Simulation summary

Calculations on the gas-phase reaction ReCl → Re + Cl with PBE0-D3(BJ) (remark: a ground state's spin is unsure) yield a reactant Re-Cl distance to the leaving group of 2.178 Å, a cumulative Wiberg-Mayer bond order of the leaving ligand to the remaining fragment of 1.15, a relaxed bond stiffness (inverse compliance) of the bond being cleaved of 315 N/m, a q_Bader(leaving ligand) in the reactant of -0.47 e and an unrelaxed electronic dissociation energy of 311 kJ/mol.